Simulation summary

Q: What does r2SCAN+U+rVV10 give for NbNCl₂ (space group Cmcm, orthorhombic)?
A: The magnetization M is 0.0 μB/atom.

Q: What does DFT (r2SCAN) give for Ca₇Li (space group Im3̄m, cubic)?
A: The magnetization M is 0.0 μB/atom.

Q: What does r2SCAN+rVV10 give for Fe₂PbSrO₆ (space group Fm3̄m, cubic)?
A: The magnetization M is 0.8 μB/atom.

Q: What does DFT (r2SCAN) give for IrCrO₄ (space group P4̄2₁m, tetragonal)?
A: The magnetization M is 0.2 μB/atom.

Q: What does DFT (r2SCAN) give for PdCeGe₂ (space group Cmcm, orthorhombic)?
A: The magnetization M is 0.0 μB/atom.

Q: What does r2SCANh give for Li4Ba3Ge2N6 (space group C2/m)?
A: The magnetization M is 0.0 μB/atom.

Q: What does DFT (r2SCAN) give for Mn₆ScGe₆ (space group Immm, orthorhombic)?
A: The magnetization M is 1.0 μB/atom.

Task: estimate the DFT (r2SCAN) result for NaCl-type LuN.
Answer: magnetization M 0.0 μB/atom

Task: estimate the r2SCANh result for MgZnSeS (space group I212121).
Answer: magnetization M 0.0 μB/atom

Q: What does DFT (r2SCAN) give for Cr₈CuLi₃Se₁₆ (space group P4̄m2, tetragonal)?
A: The magnetization M is 0.7 μB/atom.

Q: What does DFT (r2SCAN) give for AuRb₂As (space group P3₁21, trigonal)?
A: The magnetization M is 0.0 μB/atom.

Q: What does r2SCAN+rVV10 give for Na2Nb3Tc3Te6 (space group Pm)?
A: The magnetization M is 0.0 μB/atom.

Task: estimate the DFT (PBE) result for RuTbB₂ (space group Pnma, orthorhombic) (remark: 4f moments left out).
Answer: magnetization M 0.0 μB/atom

Q: What does DFT (PBE) give for GaSeCl (space group Pnnm, orthorhombic)?
A: The magnetization M is 0.0 μB/atom.

Q: What does hybrid DFT (HSE06) give for Cu₂CsAs (space group I4₁/amd, tetragonal)?
A: The magnetization M is 0.0 μB/atom.

Task: estimate the r2SCAN+rVV10 result for Th2SnSe5 (space group Amm2).
Answer: magnetization M 0.0 μB/atom

Task: estimate the DFT (r2SCAN) result for Mn2Fe3CoB2 (space group Amm2).
Answer: magnetization M 1.8 μB/atom

Q: What does DFT (r2SCAN) give for CoNiH2 (space group P4/mmm)?
A: The magnetization M is 0.0 μB/atom.

Task: estimate the r2SCAN+U result for MnCaTeO₆ (space group P6₃22, hexagonal).
Answer: magnetization M 0.0 μB/atom

Q: What does r2SCAN+U give for MgFeF4 (space group Cmmm) (remark: the magnetic order is undecided)?
A: The magnetization M is 0.0 μB/atom.

Task: estimate the hybrid DFT (HSE06) result for VMnO₃ (space group P1, triclinic).
Answer: magnetization M 1.2 μB/atom

Q: What does DFT (r2SCAN) give for La2MnO4 (space group Cmce)?
A: The magnetization M is 0.0 μB/atom.

Task: estimate the DFT (r2SCAN) result for KMnBr3 (space group Pnma).
Answer: magnetization M 0.0 μB/atom

Task: estimate the DFT (r2SCAN) result for In₅CoCe (space group P4/mmm, tetragonal).
Answer: magnetization M 0.0 μB/atom